| compound | system | method | remark | ¹⁷O quadrupole coupling C_Q (eQV_zz/h) [MHz] |
|---|---|---|---|---|
| amorphous Ga2O3 | O atom (bonded to 3 Ga at 1.84 to 2.13 Å), defect-free, melt-quenched sample 5 | LAK on r2SCAN geometries | such values missed their lab check; a learned potential made the glass | 6.04 |